First-principles data

With r²SCAN+rVV10, we obtain for NO on bare La2O3(0001) in its hexagonal polymorph (non-dissociative adsorption, θ = 0.83 nm⁻²) a shortest bond from adsorbate N to surface La of 2.77 Å and a largest change in N-O bond length on adsorption of 0.012 Å.